Calculated properties

* Pd3TeS2Se3 [P3m1, No. 156]: rVV10 average DOS within approximately ±0.2 eV of the Fermi level 0.489 states/eV per atom, Hill shear modulus 23.24 GPa, Young's modulus (Voigt–Reuss–Hill average) 61.98 GPa, elastic tensor component C11 125.4 GPa, elastic tensor component C12 52.65 GPa, elastic tensor component C13 43.10 GPa
* wurtzite BeSe: HSE06+D3(BJ) calculated VBM–CBM gap 4.09 eV; vs experiment: BeSe (adamantine, F-43m): band gap 4.3 eV (300 K)
* LiCo2Si [Fm-3m, No. 225], on the lattice of LiRh2Si: r2SCAN average nearest-neighbor distance 2.487 Å, Co-site bond length averaged over the 8 nearest neighbours 2.487 Å
* Cu2ZnI3Cl [Cm, No. 8]: LDA cell volume per atom 27.2 Å³/atom
* LaRhGa5 [P4/mmm, No. 123]: PBEsol+DMFT calculated VBM–CBM gap 0.00 eV
* InGa3Al2As6 [Cm, No. 8]: HISS+SOC calculated VBM–CBM gap 1.72 eV
* LaScGa2 [P4/mmm], -0.5% uniaxial strain along [001]: LDA average DOS within approximately ±0.2 eV of the Fermi level 0.592 states/eV per atom, average Fermi velocity 3.673 10⁵ m/s, total energy per atom referenced to zero strain 0.158 meV atom⁻¹, uniaxial normal stress (compression negative) -0.441 GPa
* SrNiSi [P4/nmm, No. 129], +1% biaxial strain in the (001) plane: HISS cell volume per atom 24.2 Å³/atom